First-principles data

r2SCAN gives Ni2Te3 (space group P63/mmc, hexagonal) a modulus of rigidity (G) of 20 GPa and a Young modulus of 52 GPa.

r2SCAN+rVV10 gives Cs5V2Cl9 (space group F222, orthorhombic) a site magnetic moment (max.) of 2.35 μB, a magnetisation μ0M of 0.00 T and an E(lowest non-FM order) − E(FM) of -194 meV per magnetic atom.

In the lab, LiRhTiO4 (spinel, Fd-3m) shows a density of 4.94 g/cm³ (X-ray). r2SCAN gives LiRhTiO4 (space group Pmc21) (no spin) a density of 5.10 g/cm³ and a cohesive energy per atom of 5.51 eV per atom.

r2SCAN+rVV10 gives B32O27S14 (space group P1) a net spin moment of 0.0 μB/atom.

HSE06 gives ordered Sn0.5Ge0.5S (space group Pmn21, orthorhombic) a computed energy gap of 1.3 eV.

r2SCAN+U gives RbFeMo2O8 (space group P-3m1) a computed direct gap Eg^dir of 2.94 eV.

PBE gives CuBe2 (space group Fd-3m) a net spin moment of 0.0 μB/atom.

r2SCAN gives ReF4 (space group I4/m) a net spin moment of 0.0 μB/atom.